| Compound | Space group | System | Theory | Remark | Surface energy per unit area [J/m2] |
|---|---|---|---|---|---|
| AlNaTe₂ | #140 | (110) slab | r2SCAN+rVV10 | may be polar | 0.79 |
| Sc₂SbTe | #194 | (10-12) slab | r2SCAN+rVV10 | - | 1.01 |
| Ir2Sn3 | P-3m1 | (10-10) surface | r²SCAN | - | 0.66 |
| Bi₃Rh₂CoHf₃ | #62 | (001) slab | r²SCAN | - | 0.95 |
| actinium oxide | #164 | (01-12) slab | r²SCAN | - | 0.82 |
| wurtzite-derived zinc silicon nitride | - | (210) slab | r²SCAN | - | 2.23 |
| AlLiGe₆ | #2 | (01-1) slab | r2SCAN+rVV10 | - | 1.04 |
| Al₆TaHf | #123 | (101) slab | r²SCAN | - | 1.85 |
| PdHfGe | #216 | (111) slab | r²SCAN | - | 1.89 |
| Cu2SiTe3 | P42/mnm | (101) surface | r²SCAN | - | 0.28 |
| YLuN₂ | #166 | (10-14) slab | r²SCAN | - | 1.21 |
| thionyl fluoride | #14 | (013) slab | r2SCAN+rVV10 | - | 0.17 |